{"compound": "rutile TiO2", "space_group": "P42/mnm", "system": "F on O's site next to F on O's site, charge +1, spin 1/2, about C1 symmetry, nucleus: O with 3 Ti at 1.86 to 2.04 Å, 2.04 Å from the atom with the most spin", "method": "DD-PBE0 on HSE06 geometries", "remark": "this charge is never the stable one; the sign means little, as η is near 1", "quadrupole coupling eQVzz/h of ¹⁷O [MHz]": -1.23}
{"compound": "ordered Hf0.5Zr0.5O2", "space_group": "Pc", "system": "Mg_Hf-W_Hf complex, polar orthorhombic phase, Hf and Zr in alternate (001) planes, charge -2, spin 1, about C1 symmetry, nucleus: Zr with 7 O at 2.03 to 2.26 Å, 3.4 Å from the atom with the most spin", "method": "r²SCAN on HSE06 geometries", "net spin on the atom (in its Voronoi cell) [electrons]": 0.008}
{"compound": "6-layer stack of BN in Ab Bc Ca Ab Bc Ab stacking", "system": "stacking listed bottom to top, anions in uppercase", "method": "LDA", "remark": "not checked against measurements", "lattice constant (fixed at the lone layer's) [Å]": 2.489, "electrostatic potential step (vacuum above minus below) [mV]": 442.9, "out-of-plane 2D polarization (positive upward) [pC/m]": 3.922}
{"compound": "hafnium silicate", "space_group": "I41/amd", "system": "P_Si-Si_Hf complex, ground-state configuration in each charge state", "method": "DD-r²SCAN", "remark": "not checked against measurements", "transition level above valence band (+1/0) [eV]": 5.89, "pressure coefficient of the transition level's height above the valence band (+1/0) [meV/GPa]": 67, "pressure coefficient of the transition level's depth below the conduction band (+1/0) [meV/GPa]": -43}
{"compound": "diamond cubic silicon", "system": "Sb_Si-C_i complex, total magnetic moment 1 μB for q = 0 and 0 μB for q = -1", "method": "HISS + one-dimensional multiphonon theory with HSE06 coupling", "remark": "such values missed their lab check badly, and real capture can be far faster", "direct multiphonon capture cross-section at 300 K (electron capture at charge 0) [cm²]": 6e-15}
{"compound": "hydroxylated monoclinic HfO2(001), with 7.6 bridging OH per nm²", "system": "surface Hf atom (bonded to 6 O, and to Cl of the adsorbate; 1.1 Å below the adsorbate-free surface's top heavy atom) beside intact adsorbed AlCl3, coverage 0.95 per nm²", "method": "PBEsol ΔSCF on r²SCAN+rVV10 geometries", "remark": "its lab check passed, but had no case like this; its calibration, in a metal, may not carry over; at best metastable, as a reacted form is lower; less sure for a transition metal in a compound", "core-level Hf 4f7/2 binding energy (from the vacuum level of the adsorbate-free surface, calibrated to one measured line) [eV]": 21.40}
{"compound": "tetragonal P4mm KNbO3(001) ferroelectric capacitor with Rh(001) electrodes under short-circuit boundary conditions", "system": "16 cation planes, NbO2-terminated bottom and KO-terminated top, fcc Rh electrodes strained to the film, abrupt single-domain model, P up after spontaneous switching from P down, planes numbered from the bottom interface", "method": "r²SCAN+rVV10", "remark": "not checked against measurements", "density of states at the Fermi level in cation plane 13 [per eV per cation]": 0.0037, "density of states at the Fermi level in cation plane 14 [per eV per cation]": 0.00034, "density of states at the Fermi level in cation plane 15 [per eV per cation]": 0.056, "density of states at the Fermi level in cation plane 16 [per eV per cation]": 0.045}
{"compound": "hydroxylated α-cristobalite SiO2(101) (single silanols, 4.9 OH/nm²)", "system": "band of the Si-O stretch of OH bonded to Si (2 modes per cell) at the reacting site after the step Hf-O-H* + GaMe3 → Hf-O-GaMe2* + CH4 (earlier: HfCl4 binds at O-H and loses Cl as HCl, then H2O replaces the grafted group's Cl with OH, releasing HCl (three times)), lateral cell size 1.6 nm²", "method": "r²SCAN+rVV10", "remark": "such values missed their lab check in r2SCAN+rVV10; the product may have lower forms", "harmonic wavenumber (intensity-weighted mean) [cm-1]": 949, "harmonic wavenumber with D in place of H [cm-1]": 954}
{"compound": "wurtzite zinc oxide", "system": "Li_Zn-Li_i complex, charge 0, Cs symmetry, local vibrational mode: the 7th highest of 8, in a phonon gap", "method": "r2SCAN", "remark": "its lab check passed, but had no case like this; the structure may be metastable in r2SCAN", "isotope shift of the harmonic wavenumber (⁶Li in place of ⁷Li at both of the defect's Li) [cm-1]": 3.2, "isotope shift of the harmonic wavenumber (¹⁸O in place of ¹⁶O at an O 1.81 Å from the defect's Li) [cm-1]": -6.5}
{"compound": "F solute at the fcc Ir Σ3 (112)[1-10] STGB", "system": "areal solute density 1.38 atoms/nm²", "method": "RPBE", "remark": "the same calculation in r2SCAN missed its lab check", "segregation energy from its most stable site in bulk Ir (negative if bound) (most stable site) [eV]": -1.31}
{"compound": "SiHCl3* dissociation into SiHCl2* and Cl* on Si-terminated Mo3Si(110) with 14.8 preadsorbed F atoms per nm²", "system": "simulation cell of 1.35 nm² in the surface plane", "method": "rev-vdW-DF2", "remark": "this method missed its lab check on clean surfaces' barriers; the surface itself rearranges; the layer rearranges into a lower form than its reference; the layer has a lower arrangement that the search missed; the barrier may be too high, as the path starts above the reactants' lowest state; counts from the reactant's rearranged layer; the top may be too high, as its layer is in a higher form than the reactant's; may include a further rebuilding of the surface; a lower path may have been missed", "activation barrier from the adsorbed reactant [eV]": 3.47}
{"compound": "clean SnO2(110) (rutile)", "system": "ligand transfer O* + BBr3 → O-BBr2* + Br*, which hands Br to a top Sn atom (originally bonded to 5 O), lateral cell area of 1.29 nm²", "method": "r²SCAN+rVV10", "remark": "not checked against measurements; sensitive to the slab's thickness", "adsorption energy before reaction (negative if bound) [eV]": -1.19, "reaction energy (from the separated reactants to the product) [eV]": -3.37}
{"compound": "GaN in the flat-layer P6_3/mmc-type hexagonal structure (planarity imposed), with Zn on 25% and Sn on 25% of cation sites", "system": "zero stress, one Ga24Zn12Sn12N48 special quasirandom structure (SQS)", "method": "LDA", "remark": "the same calculation in HSE06 missed its lab check", "calculated band gap (counting any defect levels) [eV]": 0.06}
{"compound": "a-In-Zn-O (cation ratio In:Zn = 1:2)", "system": "O atom (neighbours Zn at 1.88 Å (which has 3 O), In at 2.16 Å (5 O), In at 2.23 Å (6 O), In at 2.51 Å (6 O); 2.62 Å from the defect) at an O vacancy (charge +2; the missing O was bonded to 2 In and 2 Zn; nearest metals In at 2.2 Å, Zn at 2.3 Å, Zn at 2.4 Å, In at 2.6 Å and Zn at 3.4 Å), broadening of 1 eV, energy axis shifted so the ZnO peak matches experiment", "method": "r²SCAN with half a core hole", "remark": "such values missed their lab check; a learned potential made the glass; includes a lasting rearrangement of the glass", "onset of the O K-edge absorption (where the cross-section reaches 0.25 Mb) [eV]": 530.71, "centroid of the O K-edge absorption (over 528 to 548 eV) [eV]": 538.42, "peak energy of the O K-edge absorption (1st of 4 peaks) [eV]": 532.9, "peak energy of the O K-edge absorption (2nd of 4 peaks) [eV]": 537.1, "peak energy of the O K-edge absorption (3rd of 4 peaks) [eV]": 538.8, "peak energy of the O K-edge absorption (4th of 4 peaks) [eV]": 544.3}
{"compound": "β-silicon nitride", "system": "C_Si-Ti_Si complex, spin-polarized, total moment 0 μB at charge state -2 and 1 μB at charge state -3, not the lowest-energy structure but a metastable one at charge state -2", "method": "HSE06", "remark": "it has rearranged away from the named sites; such values missed their lab check", "relaxation energy (charge -2, from the geometry of charge -3) [eV]": 0.70, "Huang Rhys factor (charge -2, from the geometry of charge -3)": 9.8, "effective phonon energy (charge -2, along the -2/-3 configuration coordinate) [meV]": 60, "relaxation energy (charge -3, from the geometry of charge -2) [eV]": 0.71, "Huang Rhys factor (charge -3, from the geometry of charge -2)": 10, "effective phonon energy (charge -3, along the -2/-3 configuration coordinate) [meV]": 57}
{"compound": "crystalline germanium (Fd-3m) with 6.8×10²⁰ cm⁻³ of vanadium impurities occupying 1.56% of the lattice sites", "system": "periodic arrangement of neutral dopant atoms, undoped bulk r2SCAN cell dimensions, without spin-orbit coupling, E_CBM evaluated at L", "method": "HSE06 on r²SCAN geometries", "remark": "this method missed its lab check", "rise of the absorption edge (undoped host with as many holes in jellium) [eV]": 0.576, "optical effective mass (undoped host with as many holes in jellium) [m_e]": 0.289, "unscreened plasma energy (undoped host with as many holes in jellium) [eV]": 1.80}
{"compound": "shorted metal-ferroelectric-metal structure of Pca2_1 Hf0.5Zr0.5O2(001) with Ti-terminated TiN(111) as top and bottom electrodes", "system": "film 8 cation planes thick, ordered alloy, rock-salt TiN strained in-plane to the film, abrupt one-domain model, polarization measured against cubic fluorite, O depleted by 1/6 per outermost cation at the top interface, polarization away from the top interface", "method": "HSE06 band edges on the r²SCAN+rVV10 line-up", "remark": "this method missed its lab check; the film became distorted at an interface", "electron barrier (interface that the polarization points toward) [eV]": 0.80}
{"compound": "amorphous In-Zn oxide (In:Zn = 2:1)", "system": "O atom (bonded to 2 In and 2 Zn; 3.58 Å from the defect) at an O vacancy (charge +2; the missing O was bonded to 4 In; nearest metals In at 2.4 Å, In at 2.4 Å, In at 2.7 Å, In at 2.9 Å and Zn at 3.6 Å)", "method": "HSE06 on r²SCAN geometries", "remark": "such values missed their lab check; a learned potential made the glass", "quadrupole coupling C_Q of ¹⁷O [MHz]": 2.02}
{"compound": "reaction MoOCl4* + Si* -> MoOCl3* + SiCl* on silicon-terminated tetragonal MoSi2(112) precovered with 16.9 Si/nm²", "system": "simulation cell of 1.24 nm² in the surface plane", "method": "harmonic transition-state theory on r²SCAN+rVV10//rev-vdW-DF2", "remark": "the same calculation in rev-vdW-DF2 missed its lab check on clean surfaces' barriers; the surface itself rearranges; the layer rearranges into a lower form than its reference; the layer has a lower arrangement that the search missed; the barrier may be too high, as the path starts above the reactants' lowest state; the barrier may be too low, as DFT didn't follow the whole path; DFT didn't follow the whole path; may be too fast, as any rise to the separated fragments isn't counted", "log10 of the forward rate constant in s⁻¹ (200 °C, per site at unit coverages)": -2.4, "log10 of the forward rate constant in s⁻¹ (300 °C, per site at unit coverages)": 0.5, "log10 of the forward rate constant in s⁻¹ (400 °C, per site at unit coverages)": 2.5}
{"compound": "Si2N2O", "space_group": "Cmc21", "system": "C on N's site next to C on N's site, charge -1, spin 1/2, about C1 symmetry, nucleus: Si with 1 O at 1.64 Å, 1 N at 1.75 Å and 2 C at 1.75 to 1.80 Å, 1.8 Å from the atom with the most spin", "method": "HSE06", "remark": "the isotropic part lacks core polarization", "isotropic ²⁹Si hyperfine coupling a [MHz]": 36.1, "axial ²⁹Si hyperfine coupling b (A∥ = a + 2b) [MHz]": -0.64}
{"compound": "alpha-Al2O3", "space_group": "R-3c", "system": "C on Al's site, net spin 2 μB at charge +3 and 1 μB at charge +2", "method": "r2SCAN", "remark": "one charge would lose its carrier to a band; such values missed their lab check", "effective phonon energy (charge +3, along the +3/+2 configuration coordinate) [meV]": 43, "relaxation energy (charge +2, from the geometry of charge +3) [eV]": 0.76, "Huang Rhys factor (charge +2, from the geometry of charge +3)": 11, "effective phonon energy (charge +2, along the +3/+2 configuration coordinate) [meV]": 51, "emission width at 0 K (electron capture at charge +3) [eV]": 0.57}
{"compound": "zinc blende Si0.5Ge0.5", "space_group": "F-43m", "system": "Pt_Si defect, ordered alloy, spin-1/2 defect with charge +1, symmetry close to C_3v", "method": "DD-PBE0 on HSE06 geometries", "remark": "sensitive to the k-mesh", "net spin on all the Ge atoms [electrons]": 0.50, "net spin on all the Pt atoms [electrons]": 0.20, "net spin on all the Si atoms [electrons]": 0.30}
{"compound": "gaseous CoCp(CO)(OH2)", "system": "name: aqua(carbonyl)(cyclopentadienyl)cobalt", "method": "binary-encounter-Bethe (BEB) theory on Hartree-Fock orbitals with an ωB97M-V threshold", "remark": "not checked against measurements; its ionization threshold is unsure; a ground state's spin is unsure", "total electron-impact ionization cross section at 8 eV [Å²]": 0.339, "total electron-impact ionization cross section at 10 eV [Å²]": 1.13, "total electron-impact ionization cross section at 12 eV [Å²]": 2.08, "total electron-impact ionization cross section at 15 eV [Å²]": 3.41, "total electron-impact ionization cross section at 20 eV [Å²]": 6.61, "total electron-impact ionization cross section at 30 eV [Å²]": 12.0}
{"compound": "the reaction Hf(cyclo[CCHCHCHCH])Cp(NH)* → Hf(cyclo[CCHCHCHCH])(NH)* + (Cp)* on Hf/N-terminated HfN(100)", "method": "RPBE//rev-vdW-DF2", "remark": "this method puts whole depositions too far uphill", "reaction energy (each species adsorbed separately) [eV]": 0.49}
{"compound": "interstitial O near the interface of amorphous HfO2 on amorphous Al2O3", "system": "3.2 Å into the amorphous HfO2 from interface 2, bonded to 1 Al + 1 Hf + 1 O at charge +2, bonded to 1 Al + 2 Hf at charge -2", "method": "TASK", "remark": "one site in one model; the glass itself may hold the carrier; its depth differs with its charge; the same calculation in HSE06 missed its lab check", "transition level above valence band of amorphous HfO2 (0/-2) [eV]": 0.88}
{"compound": "bare GaN(10-10)", "system": "recoil ejection of N from the surface, kick along the outward normal to the N atom, which has 4 N-Ga bonds to the surface and lies 0.91 Å below the highest atom, 0.99 nm² cell at 0 K", "method": "HSE06 on r²SCAN geometries", "remark": "not checked against measurements", "frozen-atom removal energy (to take neutral N far away with every atom frozen) [eV]": 8.24}
{"compound": "bare monoclinic ZrO2(001) substrate", "system": "ordered monolayer of the amine C8H19N (R-NH2 → RNH2*, R = octyl)", "method": "r²SCAN+rVV10 on rev-vdW-DF2 geometries", "remark": "not checked against measurements; the surface may rebuild to a lower form; a small difference, which magnifies errors; at one density or more, includes a rearrangement of the surface", "reaction energy per added molecule (on going from 2.48 to 3.73 per nm², negative if favourable) [eV]": -1.9}
{"compound": "Ru(0001) surface with a monolayer of hydrogen adsorbed at fcc hollow sites", "system": "C atom (in C16H41HfN4, which has no bond to the surface; bonded to 3 H and C; one of 8 alike) of reacted Hf(NEt2)4 (turned into C16H41HfN4 (with H from the slab, with no bond to the surface)), areal coverage of 0.63 per square nanometer", "method": "PBEsol ΔSCF on r²SCAN+rVV10 geometries", "remark": "its lab check passed, but had no case like this; other products may be lower; the hole is probably overscreened in this small cell", "core-level C 1s binding energy (from the Fermi level, calibrated to one measured line) [eV]": 285.16}
{"compound": "reaction [Ru(C2H3O2)(H2O)5]⁺ + C2H3O2⁻ ⇌ [Ru(C2H3O2)2(H2O)4] + H2O in water", "system": "ligand, in any protonation state: acetate", "method": "r²SCAN-D4/SMD//B3LYP-D4 with 12 explicit outer waters", "remark": "the same calculation in ωB97M-V/SMD missed its lab check; the method's mean absolute error on like measurements is 2.9 log units", "log10 of the binding constant at 25 °C": 4.9}
{"compound": "O-covered Ag(100) at a coverage of 24.1 O atoms/nm², starting from the clean surface", "system": "lateral cell area of 1.33 nm²", "method": "rev-vdW-DF2//r²SCAN+rVV10", "remark": "a rebuilt layer, which a real surface needn't reach; r2SCAN+rVV10 missed its lab check on level shifts; the slab may be too thin", "work function [eV]": 5.62, "change in work function from the unmodified surface [eV]": 1.09}
{"compound": "an O vacancy near the interface of amorphous SiO2 on monolayer MoS2", "system": "5.1 Å into the amorphous SiO2 from interface 1, at a site bonded to 2 Si", "method": "HISS", "remark": "one site in one model; not converged with the cell's size; the same calculation in HSE06 missed its lab check", "transition level above valence band of monolayer MoS2 (+2/0) [eV]": 0.22}
{"compound": "the reaction Ni(Me-amd)2* → Ni(CH3NC(CH3)NCH2)(Me-amd)* + H* on Al/Ni-terminated NiAl(110) precovered with 21.9 Ni per nm²", "system": "1.64 nm² cell, Me-amd: N,N'-dimethylacetamidinate", "method": "harmonic transition-state theory on optB88-vdW//rev-vdW-DF2", "remark": "the same calculation in rev-vdW-DF2 missed its lab check on clean surfaces' barriers; the surface itself rearranges; the program warned about an electronic state; may be too fast, as any rise to the separated fragments isn't counted", "log10 of the forward rate constant in s⁻¹ (200 °C)": 7.6, "log10 of the forward rate constant in s⁻¹ (300 °C)": 8.7, "log10 of the forward rate constant in s⁻¹ (400 °C)": 9.4}